DFT results

compound & symmetry & theory & photon energy at which absorption reaches 1 per μm [eV] \\
\hline
Ga2Mg2Se5 & P-3m1, No. 164 & r²SCAN+rVV10 with independent particles and r²SCAN+rVV10's gap, where absorption reaches 1 per μm & 1.76 \\